First-principles data

WMo<sub>3</sub>Se<sub>3</sub>Te<sub>5</sub> (No. 156) by rev-vdW-DF2 -> volume 23.5 Å³/atom
BaMn2As2 (I4/mmm), spins ferromagnetic by rSCAN (remark: doubtful: it includes the strain energy of another functional's geometry) -> energy of formation -0.70 eV/atom
CaMgAsCl (Pmm2) by PET-OMat-S (machine-learned potential) -> lowest optical phonon at the zone centre (negative if imaginary) 64.68 cm⁻¹
Zr<sub>3</sub>GeO<sub>8</sub> (No. 115) by rigid-ion Morse (force field) (remark: doubtful) -> lowest optical phonon at the zone centre (negative if imaginary) -183.1 cm⁻¹
In<sub>3</sub>P<sub>2</sub>Sb (No. 156), on the lattice of In3As2Sb by DFT (PBEsol) -> mean distance to the nearest neighbour 2.659 Å, mean distance from the P site to its 4 nearest neighbours 2.648 Å
tetragonal perovskite BaTiO<sub>3</sub>, +0.8% biaxial strain in the (100) plane by PW91 (remark: doubtful: it includes the strain energy of another functional's geometry) -> energy relative to the unstrained cell -4.958 meV/atom
SnSSe, 2D sheet by DFT-LDA (remark: doubtful) -> electron affinity 5.58 eV
Ga3AlO6 (Cm), -2% uniaxial strain along [010] by DFT (PBEsol) -> lattice constant a 12.33 Å, lattice constant b 2.964 Å, lattice constant c 5.765 Å, density 5.381 g/cm³, mean distance to the nearest neighbour 1.833 Å, shortest distance from Al to its first shell of neighbours 1.777 Å
In<sub>6</sub>AlBN<sub>2</sub>P<sub>6</sub> (No. 44), +2.25% uniaxial strain along [010] by PET-OMAD-S+D3(BJ) (machine-learned potential) -> volume 19.8 Å³/atom
AlBP2 (Amm2) by DFT-LDA (remark: doubtful: it includes the strain energy of another functional's geometry) -> energy of formation 0.19 eV/atom
LaBiAl<sub>2</sub>O<sub>6</sub> (No. 121) by DFT (PBE) (remark: doubtful) -> hole mass (harmonic mean over directions) 1.401 m_e
Al<sub>4</sub>P<sub>2</sub>AsSb (No. 25) by DFT (PBEsol) (remark: without LO-TO splitting) -> top optical phonon 399 cm-1
CsCl-type LiPb by r2SCAN meta-GGA -> density of states within about 0.2 eV of the Fermi level 0.327 states/eV per atom, mean Fermi velocity 14.81 10⁵ m/s
LuReNiAl (No. 216), +1.2% biaxial strain in the (001) plane by DFT (PBEsol) -> density of states within about 0.2 eV of the Fermi level 0.808 states/eV per atom, energy relative to the unstrained cell 2.245 meV/atom, mean in-plane stress, positive in tension 1.987 GPa
PtSeTe (No. 156) by vdW-DF-cx -> calculated band gap 0.00 eV
W<sub>2</sub>Se<sub>3</sub>S (No. 6) by HSE06@PBE -> calculated band gap 1.41 eV